| Compound | Space group | System | Functional | Remark | Result |
|---|---|---|---|---|---|
| WCrSi4 | C2/m | - | PBEsol | - | density of states within about 0.4 eV of the Fermi energy 0.178 states/eV per atom |
| CoNiSi4 | R-3m | neutral Ni vacancy, 24-atom cell | LDA | - | density of states within about 0.4 eV of the Fermi energy 0.269 states/eV per atom |
| A15 Mo3Al | Pm-3n | - | SCAN | - | density of states within about 0.4 eV of the Fermi energy 0.404 states/eV per atom |
| TaS2 | - | 2D sheet | PW91 | - | density of states within about 0.4 eV of the Fermi energy 0.426 states/eV per atom |
| NbTa5N3 | Cm | - | r2SCAN+D3(BJ)-ATM | - | density of states within about 0.4 eV of the Fermi energy 0.345 states/eV per atom |
| Cs2CuF6 | Fm-3m | Rb substituting for Cs, 25% Rb | TPSS | doubtful: the average over energy may be far from the value at the Fermi level itself, and can even change the other way | density of states within about 0.4 eV of the Fermi energy 0.316 states/eV per atom; spin polarization ratio near the Fermi energy 95.20 % |
| CsCl-type HgLi | - | Ag_Hg, 1 of 16 replaced | optB88-vdW | - | density of states within about 0.4 eV of the Fermi energy 0.321 states/eV per atom |
| Nb2TaV3C6 | P-6 | - | PBE | - | density of states within about 0.4 eV of the Fermi energy 0.515 states/eV per atom |
| NbTiSi4 | Pmma | Ga_Si (site 1 of 4), doped with 12.5% gallium | PBEsol | doubtful: the average over energy may be far from the value at the Fermi level itself, and can even change the other way | density of states within about 0.4 eV of the Fermi energy 0.320 states/eV per atom |
| ordered WGe0.75Si1.25 | Cm | - | PBE | - | density of states within about 0.4 eV of the Fermi energy 0.176 states/eV per atom |
| TaZrSi2 | R-3m | Mo_Zr, 1 of 7 replaced | r2SCAN | - | density of states within about 0.4 eV of the Fermi energy 0.415 states/eV per atom |
| Remeika phase Sn13Co4La3 | - | - | LDA | doubtful | density of states within about 0.4 eV of the Fermi energy 0.411 states/eV per atom |